PBEsol+U run on cubic Gd-Pt compound GdPt3 [Pm-3m], lattice parameters set to GdIr3 values finished: N(E) within ~0.2 eV of EF = 0.625 states/eV per atom, mean magnitude of the group velocity on the Fermi surface = 4.358 10⁵ m/s, spin polarization P close to the Fermi level = -2.60 %, maximum local spin moment = 6.994 μB
optB88-vdW run on rhombohedral zirconium titanium nitride (Zr3TiN4) [R-3m] finished: N(E) within ~0.2 eV of EF = 0.335 states/eV per atom
DFT-PBEsol run on orthorhombic tungsten molybdenum carbide (WMoC2) [Pmm2], +1.6% strain applied along the [010] axis finished: N(E) within ~0.2 eV of EF = 0.184 states/eV per atom, mean magnitude of the group velocity on the Fermi surface = 4.940 10⁵ m/s, strain energy per atom = 4.357 meV/atom, tension-positive uniaxial stress = 8.835 GPa
LDA (VWN) run on orthorhombic La-Mn-Cu compound LaMnCu [Imma] (remark: not the ground state) finished: N(E) within ~0.2 eV of EF = 1.381 states/eV per atom, spin polarization P close to the Fermi level = -47.19 %, maximum local spin moment = 2.835 μB
SCAN run on MoReSSe3 [P3m1], at 1 GPa finished: N(E) within ~0.2 eV of EF = 0.509 states/eV per atom
SCAN run on InGaNAs [P3m1] finished: N(E) within ~0.2 eV of EF = 0.299 states/eV per atom, mean magnitude of the group velocity on the Fermi surface = 4.548 10⁵ m/s
rev-vdW-DF2 run on monoclinic SnGe3Te4 [Pm], -3% isotropic strain within the (001) plane (remark: doubtful) finished: N(E) within ~0.2 eV of EF = 0.097 states/eV per atom
revTPSS run on hexagonal titanium carbide (TiC) [P63/mmc] finished: N(E) within ~0.2 eV of EF = 0.120 states/eV per atom